Simulation summary

Formula  Symmetry  System  Theory  Remark  Result  expt.
SnSiGe2  P3m1  at 3 GPa  MS2  -  electronic density of states near the Fermi level (within about 0.2 eV) 0.052 states/eV per atom  -
PbCaAg2Br6  No. 146  -  PBEsol  without LO-TO splitting  top zone-centre optical mode 177 cm⁻¹  -
PdZr2  I4/mcm  -  r2SCAN  -  lowest zone-center optical phonon frequency (negative if imaginary) 104.7 cm⁻¹  -
Al3Au2  No. 164  on the lattice of Pt2Al3  PBEsol  -  c-axis resistivity–mean free path product 16.38 10⁻¹⁶ Ω m²  -
NbAg3O4  No. 44  -  PBEsol  -  effective mass of electrons 0.49 m_0  -
ScRbO2  No. 194  +2% uniaxial strain along [1-100], other dimensions held  HSE06  -  calculated electronic band gap 5.05 eV  -
scheelite-type WBaO4  -  +3.6% shear strain between [110] and [001]  LDA  -  calculated electronic band gap 4.74 eV  -
Lu2SrS2H4  No. 139  +1% uniaxial strain along [100]  r2SCAN0  -  calculated electronic band gap 2.11 eV  -
D03 Fe3Ga  Fm-3m  -  r2SCAN  -  total magnetic moment per atom 1.92 Bohr magnetons per atom  -
AuCs2Cl  No. 63  +2.4% biaxial strain in the (001) plane  HSE06  -  cell volume per atom 44.9 A^3/atom  -
GaInS3  No. 36  -3% uniaxial strain along [100]  r2SCAN+D3(BJ)  -  lowest zone-center optical phonon frequency (negative if imaginary) 41.68 cm⁻¹  -
Ru4AlGe3  Im-3m  -  PET-OMAD-S (machine-learned potential)  -  bulk modulus 215 GPa  -
GaInB2As4  No. 38  -  PET-MAD-S 1.6 (machine-learned potential)  -  bulk modulus 86 GPa  -
AuBSe2  No. 122  -  SOGGA11  -  harmonic mean of the directional hole effective masses 0.468 m_0  -
AuPdZr4  No. 65  -  PBEsol  -  bulk modulus 133 GPa  -
Si  No. 11  -  r2SCAN  without LO-TO splitting  top zone-centre optical mode 555 cm⁻¹  Si (Fd-3m): highest zone-centre phonon 520 cm⁻¹ (Raman scattering)
WCu5  R32  -  PBEsol  -  cell volume per atom 12.2 A^3/atom  -
AlBAs2  P-4m2  -  r2SCAN+D3(BJ)-ATM  -  cell volume per atom 17.9 A^3/atom  -
CdSrO2  No. 123  on the lattice of SrCuO2  HSE12s  -  calculated electronic band gap 0.00 eV  -
AlGaP2  No. 160  -0.75% biaxial strain in the (0001) plane  r2SCAN  without LO-TO splitting  top zone-centre optical mode 450 cm⁻¹  -
HfTiSe4  C2/m  -  r2SCAN+rVV10  -  lowest zone-center optical phonon frequency (negative if imaginary) -61.48 cm⁻¹  -
In5As4Sb  No. 119  -  WC  -  lowest zone-center optical phonon frequency (negative if imaginary) 34.00 cm⁻¹  -
L10 AlMn  -  -  LDA  -  electronic density of states near the Fermi level (within about 0.4 eV) 0.610 states/eV per atom; spin polarization near the Fermi level -42.35 %; maximum atom-resolved spin moment 2.679 Bohr magnetons  AlMn (τ, P4/mmm): ordered moment 1.94 μB (for Mn)
Ba2PtSe  P4/mmm  -  TM  doubtful  effective mass of electrons 0.25 m_0  -